Simulation summary

Formula, Symmetry, Case, Method, "Modal KE fraction (N neighbour, 1.84 Å from defect Be)", Mode kinetic energy fraction on the defect Be with the longer nearest-neighbor Be–N distance, "Modal KE fraction (N neighbour, 1.77 Å from defect Be)", Angle between the c axis and the displacement of the defect Be atom farther from its nearest N [degrees]
wurtzite GaN, P63mc, "(Be_{Ga} + Be_{Ga}) complex, charge -1, Cs symmetry, local vibrational mode: the 3rd highest of 9, mainly a stretch of N-Be, in a phonon gap", r2SCAN, 0.45, 0.29, 0.05, 8